Simulation summary

Formula	Space group	System	Theory	Remark	Result
MoTa5N6	#174	phosphorus-for-nitrogen substitution, 16.7% P substitution	DFT (r2SCAN)	-	DOS within ~0.4 eV of E_F 0.292 states/eV per atom
Al2CuPt2MnTi2	#115	-	MVS	-	DOS within ~0.4 eV of E_F 0.521 states/eV per atom
W5Ti2C3N4	#156	oxygen-for-nitrogen substitution (site 3 of 4), 25% O substitution	DFT-PBEsol	-	DOS within ~0.4 eV of E_F 0.380 states/eV per atom
InPdZr6	#200	-	hybrid DFT (HSE06)	-	DOS within ~0.4 eV of E_F 0.803 states/eV per atom
In12AgMg3	#123	-	DFT (r2SCAN)	-	DOS within ~0.4 eV of E_F 0.391 states/eV per atom
Sn2CuNi8Sb	#8	-	r2SCAN+SOC	-	DOS within ~0.4 eV of E_F 0.763 states/eV per atom
W2TiMoSe8	Cm	-	HSE06+D3(BJ)	-	DOS within ~0.4 eV of E_F 0.180 states/eV per atom
Ta3Si2	#127	neutral tantalum-site vacancy (6-fold site), simulation box of 30 atoms	SCAN+rVV10	-	DOS within ~0.4 eV of E_F 0.397 states/eV per atom
IrV2Ti	#216	neutral titanium antisite on the vanadium site (next to 4 Ti and 4 V), simulation box of 32 atoms	r2SCAN+D3(BJ)	-	DOS within ~0.4 eV of E_F 0.817 states/eV per atom
TaRuPtPd	Pmmm	neutral Ta vacancy, 32-atom cell	HISS	-	DOS within ~0.4 eV of E_F 0.490 states/eV per atom
SnSi4C2Ge3	#8	neutral carbon self-interstitial, simulation box of 30 atoms	hybrid DFT (HSE06)	-	DOS within ~0.4 eV of E_F 0.100 states/eV per atom
Cu6Au5Pt	#71	-	r2SCAN+SOC	-	DOS within ~0.4 eV of E_F 0.262 states/eV per atom
Zr2Zn3In3	Pmmm	-	DFT (r2SCAN)	-	DOS within ~0.4 eV of E_F 0.270 states/eV per atom
Ba2Pt5Au5	Pmmm	Cu substituting for Au (6-fold site), 1 in 10	hybrid DFT (HSE06)	-	DOS within ~0.4 eV of E_F 0.302 states/eV per atom
Ga2Hf5C3	#12	neutral gallium-site vacancy, simulation box of 30 atoms	hybrid DFT (HSE06)	-	DOS within ~0.4 eV of E_F 0.272 states/eV per atom
Al10CuNiMo4	#47	neutral molybdenum-site vacancy (site 1 of 3), simulation box of 32 atoms	DFT-PBEsol	-	DOS within ~0.4 eV of E_F 0.410 states/eV per atom
Mg2FeGa3	P63/mmc	neutral Ga-on-Fe antisite, 36-atom cell	DFT-PBEsol	-	DOS within ~0.4 eV of E_F 0.482 states/eV per atom; spin polarization near E_F -28.29 %; total spin magnetic moment of the cell 5.351 μB; largest local magnetic moment (spin contribution) 1.191 μB
AlZnCa6	#12	neutral calcium-site vacancy (13-fold site), simulation box of 32 atoms	HISS	-	DOS within ~0.4 eV of E_F 0.639 states/eV per atom
Ni7Mn	#225	-	DFT-PBEsol	-	DOS within ~0.4 eV of E_F 1.257 states/eV per atom; spin polarization near E_F -39.68 %; largest local magnetic moment (spin contribution) 3.155 μB
Sc5Se4S	Immm	-	DFT (LDA)	-	DOS within ~0.4 eV of E_F 0.641 states/eV per atom
Sc3AsTe3	#11	-	DFT (LDA)	-	DOS within ~0.4 eV of E_F 0.234 states/eV per atom
PdRh2Nb	#123	-	hybrid DFT (HSE06)	-	DOS within ~0.4 eV of E_F 0.500 states/eV per atom
BaBiO3	P-1	Pb substituting for Bi (site 2 of 2), 1 in 6	hybrid DFT (HSE06)	doubtful: the cell isn't fully relaxed	DOS within ~0.4 eV of E_F 0.089 states/eV per atom
BaIrO2	Cmcm	-	DFT-PBEsol	-	DOS within ~0.4 eV of E_F 0.329 states/eV per atom